Simulation summary

Mg3CdZnSeTe4 (Cm)
functional: DFT-PBEsol
lowest optical phonon at the zone centre (negative if imaginary): 31.06 cm⁻¹

BaCrPO6 (P312)
functional: DFT-PBEsol
lowest optical phonon at the zone centre (negative if imaginary): 97.18 cm⁻¹

Ni5IrGe3 (Amm2)
functional: MACE-MPA-0 (machine-learned potential)
lowest optical phonon at the zone centre (negative if imaginary): 88.15 cm⁻¹

CsAgCdSe2 (I-4m2)
functional: SevenNet-0 (machine-learned potential)
lowest optical phonon at the zone centre (negative if imaginary): 30.02 cm⁻¹

Ti2FeF9 (P-3m1)
functional: DFT-PBEsol
lowest optical phonon at the zone centre (negative if imaginary): 84.87 cm⁻¹

Mg2ZnBN3 (P63/mmc)
functional: DFT-PBEsol
lowest optical phonon at the zone centre (negative if imaginary): 26.95 cm⁻¹

Hf4SnC3 (P6_3/mmc)
functional: PET-OMAD-S (machine-learned potential)
lowest optical phonon at the zone centre (negative if imaginary): 32.53 cm⁻¹

ZrPt2S6 (C2/m)
functional: PET-OMAD-S+D3(BJ) (machine-learned potential)
remark: doubtful: it relaxed to a cell whose proportions differ from the given one's by over 8%
lowest optical phonon at the zone centre (negative if imaginary): 16.43 cm⁻¹